{"compound": "Cd3HgSe3Te", "space_group": "P3m1, #156", "method": "PET-OMAD-S (machine-learned potential)", "bulk modulus [GPa]": 48}
{"compound": "Mn3NCl3", "space_group": "Pm-3m, #221", "method": "PET-OMat-S (machine-learned potential)", "bulk modulus [GPa]": 58}